Simulation summary

Task: estimate the r2SCAN+rVV10 result for Ca4Sb2Te (No. 227).
Answer: density 3.17 g/cm3, energy relative to the most stable decomposition products 181 meV/atom and atomisation energy per atom 3.68 eV per atom

Q: What does r2SCAN+D4 give for Bi2OSe2 (No. 129)?
A: The density is 8.20 g/cm3 and the energy relative to the most stable decomposition products is 30 meV/atom.

Q: What does r2SCAN+U give for Mg7SnGe8O24 (R3) (no spin)?
A: The density is 5.15 g/cm3.

Task: estimate the r2SCAN meta-GGA result for Ba2MnB6O12 (R-3).
Answer: density 3.95 g/cm3, energy relative to the most stable decomposition products 0 meV/atom and atomisation energy per atom 6.50 eV per atom

Task: estimate the r2SCAN meta-GGA result for Ti2MoPb (Fm-3m).
Answer: density 9.42 g/cm3, energy relative to the most stable decomposition products 132 meV/atom, atomisation energy per atom 4.48 eV per atom and density of states at the Fermi level 0.31 per eV per atom

Task: estimate the GGA-PBEsol result for ZnGaAsS (No. 160).
Answer: density 4.78 g/cm3 and energy relative to the most stable decomposition products 39 meV/atom

Task: estimate the r2SCAN meta-GGA result for intermetallic Hf2Co3Ni4 (No. 12).
Answer: density 11.28 g/cm3, energy relative to the most stable decomposition products 17 meV/atom, atomisation energy per atom 5.41 eV per atom and density of states at the Fermi level 0.65 per eV per atom

Experimentally, SrCu2GeS4 (trigonal) has a density of 4.12 g/cm³ (from lattice parameters, X-ray).
Q: What does r2SCAN+rVV10 give for SrCu2GeS4 (No. 121)?
A: The density is 4.31 g/cm3, the energy relative to the most stable decomposition products is 45 meV/atom and the atomisation energy per atom is 4.23 eV per atom.

Q: What does GGA-PBEsol give for LaPt2Al2 (P4/nmm)?
A: The density is 10.14 g/cm3, the energy relative to the most stable decomposition products is 6 meV/atom and the density of states at the Fermi level is 0.82 per eV per atom.

Task: estimate the r2SCAN+rVV10 result for strontium tantalum oxide (Sr5Ta4O15) (No. 164).
Answer: density 7.35 g/cm3, energy relative to the most stable decomposition products 14 meV/atom and atomisation energy per atom 6.95 eV per atom

Task: estimate the r2SCAN+rVV10 result for intermetallic Gd3Pt5 (No. 189).
Answer: density 14.80 g/cm3, energy relative to the most stable decomposition products -11 meV/atom, atomisation energy per atom 6.62 eV per atom and density of states at the Fermi level 0.36 per eV per atom

Task: estimate the r2SCAN+rVV10 result for SrGe3S4 (No. 6).
Answer: density 4.12 g/cm3, energy relative to the most stable decomposition products 87 meV/atom and atomisation energy per atom 4.10 eV per atom

Q: What does r2SCAN meta-GGA give for intermetallic ErNiIn (No. 189)?
A: The density is 9.72 g/cm3, the energy relative to the most stable decomposition products is 6 meV/atom and the density of states at the Fermi level is 0.83 per eV per atom.

As measured, W (Im-3m) has a cohesive energy of 203 kcal/mol (298 K). As measured, W (bcc, Im-3m) has a density of 19.26 g/cm³ (293 K).
Q: What does r2SCAN meta-GGA give for bcc W (no spin)?
A: The density is 19.19 g/cm3, the atomisation energy per atom is 7.97 eV per atom and the density of states at the Fermi level is 0.375 per eV per atom.

Task: estimate the GGA-PBEsol result for strontium bismuth mercury oxide (Sr7Bi16HgO48) (No. 162).
Answer: density 7.20 g/cm3 and energy relative to the most stable decomposition products 42 meV/atom

Q: What does r2SCAN meta-GGA give for Sb24BAs7S48 (Cm)?
A: The density is 4.08 g/cm3, the energy relative to the most stable decomposition products is 31 meV/atom and the atomisation energy per atom is 3.12 eV per atom.